At the r²SCAN level, YAg2Al2 (I4/mmm, no. 139) shows a R at λ = 450 nm of 48 %, a R at λ = 550 nm of 47 %, a R at λ = 633 nm of 51 % and a R at λ = 650 nm of 55 %.
According to r²SCAN, TaRu2Zn (Fm-3m, no. 225) has a R at λ = 450 nm of 48 %, a R at λ = 550 nm of 52 %, a R at λ = 633 nm of 50 % and a R at λ = 650 nm of 50 %.
According to r²SCAN, Ti5Sb (P-62m) has a R at λ = 450 nm of 56 %, a R at λ = 550 nm of 57 %, a R at λ = 633 nm of 58 % and a R at λ = 650 nm of 58 %.
According to r²SCAN, Zr2Pt9In (P4/mmm, no. 123) has a R at λ = 450 nm of 60 %, a R at λ = 550 nm of 60 %, a R at λ = 633 nm of 61 % and a R at λ = 650 nm of 61 %.
According to r²SCAN, Hf3Pd4P3 (Pnma, no. 62) has a R at λ = 450 nm of 51 %, a R at λ = 550 nm of 51 %, a R at λ = 633 nm of 50 % and a R at λ = 650 nm of 50 %.
At the r²SCAN level, La2Rh4PtB4 (Fmmm, no. 69) shows a R at λ = 450 nm of 40 %, a R at λ = 550 nm of 48 %, a R at λ = 633 nm of 53 % and a R at λ = 650 nm of 54 %.
At the r2SCAN+rVV10 level, Hg2TeI (Ima2, no. 46) shows a R at λ = 450 nm of 35 %, a R at λ = 550 nm of 32 %, a R at λ = 633 nm of 32 % and a R at λ = 650 nm of 32 %.
At the r²SCAN level, Na4P3 (Cmcm, no. 63) shows a R at λ = 450 nm of 24 %, a R at λ = 550 nm of 17 %, a R at λ = 633 nm of 17 % and a R at λ = 650 nm of 18 %.
At the r²SCAN level, beta-TiFeH (Pmma) shows a R at λ = 450 nm of 49 %, a R at λ = 550 nm of 46 %, a R at λ = 633 nm of 45 % and a R at λ = 650 nm of 45 %.
At the r²SCAN level, ScHf2Ir3 (P4/mmm, no. 123) shows a R at λ = 450 nm of 44 %, a R at λ = 550 nm of 47 %, a R at λ = 633 nm of 56 % and a R at λ = 650 nm of 56 %.
At the r²SCAN level, Mg3Cu5 (Cmmm, no. 65) shows a R at λ = 450 nm of 71 %, a R at λ = 550 nm of 62 %, a R at λ = 633 nm of 69 % and a R at λ = 650 nm of 74 %.
According to r²SCAN, Ba3Ag4Al2 (C2/m, no. 12) has a R at λ = 450 nm of 48 %, a R at λ = 550 nm of 53 %, a R at λ = 633 nm of 57 % and a R at λ = 650 nm of 58 %.